At the r2SCAN+rVV10 level, MoS4Sb in No. 143 shows an energy of formation of -0.56 eV per atom.

At the r2SCAN meta-GGA level, BNb5Ru4 in No. 139 shows an energy of formation of -0.31 eV per atom.

At the r2SCAN+rVV10 level, AlSb4Y3 in No. 10 shows an energy of formation of -1.02 eV per atom.

At the r2SCAN meta-GGA level, Ag2GeIn in No. 51 shows an energy of formation of 0.08 eV per atom.

According to r2SCAN+U+rVV10, BiO3Ti in No. 9 has an energy of formation of -2.41 eV per atom.

According to r2SCAN meta-GGA, tellurium trioxide in No. 92 has an energy of formation of -0.57 eV per atom. Experimentally, TeO3 (R-3c) has a formation enthalpy of -348 kJ/mol (298 K).

According to r2SCAN+U+rVV10, Co2NiO6Sn in No. 146 has an energy of formation of -1.35 eV per atom.

According to r2SCAN meta-GGA, RbPbBi in Pnma has an energy of formation of -0.35 eV per atom.

According to r2SCAN meta-GGA, Mn4Ir2AlB2 in Cmmm has an energy of formation of -0.50 eV per atom.

According to r2SCAN meta-GGA, MoO6Zn3 in No. 5 has an energy of formation of -1.76 eV per atom.

According to r2SCAN+rVV10, NbS5Y2 in No. 1 has an energy of formation of -1.92 eV per atom.

According to r2SCAN meta-GGA, C2Ni3 in No. 164 has an energy of formation of 0.56 eV per atom.

At the r2SCAN+rVV10 level, CuMgCdInSe4 in Pc shows an energy of formation of -0.80 eV per atom.

At the r2SCAN+U level, O4SnV in No. 65 shows an energy of formation of -2.19 eV per atom.

At the r2SCAN+U+rVV10 level, tetragonal spinel iron chromite shows an energy of formation of -2.17 eV per atom. Measurements on FeCr2O4 (cubic, Fd-3m) find a formation enthalpy of -1454 kJ/mol.

At the r2SCAN meta-GGA level, CsGe4K6NaSi4 in No. 14 shows an energy of formation of -0.16 eV per atom.

According to r2SCAN meta-GGA, Na3Sc2Se6Ti in No. 164 has an energy of formation of -1.69 eV per atom.

At the r2SCAN meta-GGA level, Mg3N3Y in No. 166 shows an energy of formation of -0.94 eV per atom.

According to r2SCAN meta-GGA, Al3Fe2Th in No. 65 has an energy of formation of -0.31 eV per atom.

According to r2SCAN meta-GGA, LaNbO3 in No. 1 has an energy of formation of -3.22 eV per atom.

According to r2SCAN meta-GGA, Ga2N in P21212 has an energy of formation of -0.39 eV per atom.

According to r2SCAN meta-GGA, AlB3Ga2 in No. 2 has an energy of formation of 0.09 eV per atom.

According to r2SCAN meta-GGA, InN4NbW in No. 51 has an energy of formation of -0.38 eV per atom.

At the r2SCAN meta-GGA level, FeMn2S3 in No. 193 shows an energy of formation of -0.84 eV per atom.